Within DFT-r2SCAN, the Mg-Ni-Pt compound MgNiPt2 (Cmmm) is found to have a mean interband ε2 from 800 to 2500 nm of 37.
the palladium gold silicide Pd6Au2Si (Amm2) was studied in DFT-r2SCAN, where its mean interband ε2 from 800 to 2500 nm equals 40.
Within DFT-r2SCAN, the yttrium copper silicide YCu2Si2 (P4/nmm) is found to have a mean interband ε2 from 800 to 2500 nm of 26.
the titanium gold carbide Ti2AuC (Cmcm) was studied in DFT-r2SCAN, where its mean interband ε2 from 800 to 2500 nm equals 35.
Within DFT-r2SCAN, the La-Rh-Sn compound LaRhSn3 (P2/m) is found to have a mean interband ε2 from 800 to 2500 nm of 18.
the Nb-Mn-Co compound Nb2MnCo9 (P4/mmm) was studied in DFT-r2SCAN, where its mean interband ε2 from 800 to 2500 nm equals 50.
TiV2C (Cmcm) was studied in DFT-r2SCAN, where its mean interband ε2 from 800 to 2500 nm equals 34.
Within DFT-r2SCAN, Y4AsS3 (Pm-3m) is found to have a mean interband ε2 from 800 to 2500 nm of 4.3.
the Sc-Zr-Au compound ScZrAu6 (Pmm2) was studied in DFT-r2SCAN, where its mean interband ε2 from 800 to 2500 nm equals 35.
HfPdCu (P4/nmm) was studied in DFT-r2SCAN, where its mean interband ε2 from 800 to 2500 nm equals 17.
Within DFT-r2SCAN, the Ti-Rh-Ir-Pt compound TiRhIrPt (Pmmm) is found to have a mean interband ε2 from 800 to 2500 nm of 28.
Within DFT-r2SCAN, the Sr-Au-In compound SrAu9In2 (R-3m) is found to have a mean interband ε2 from 800 to 2500 nm of 43.
the calcium aluminum silicide Ca2AlSi2 (Immm) was studied in DFT-r2SCAN, where its mean interband ε2 from 800 to 2500 nm equals 15.
Ti2Ga3 (P4/m) was studied in DFT-r2SCAN, where its mean interband ε2 from 800 to 2500 nm equals 31.
La3RhIn5 (P-62m) was studied in DFT-r2SCAN, where its mean interband ε2 from 800 to 2500 nm equals 29.
Pt2GeBi3 (Pm) was studied in r2SCAN+rVV10, where its mean interband ε2 from 800 to 2500 nm equals 33.